[HSE06 hybrid DFT] YScV2O8 in I-4m2 (remark: doubtful: it includes the strain energy of another functional's geometry): excess enthalpy over a mechanical mixture of I41/amd YVO4 and I41/amd ScVO4 = 16.72 meV atom⁻¹